anti-ThCr2Si2-type Gd₂BiO₂, +4.5% shear strain between [100] and [001] by DFT (PBEsol) => density of states N(E) averaged over approximately EF ± 0.2 eV 0.140 states/eV per atom, degree of spin polarisation around EF -10.86 %, maximum spin magnetic moment on a single atom 6.829 μ_B, energy difference ΔE with respect to the unstrained lattice 3.315 meV/atom, shear stress τ 1.167 GPa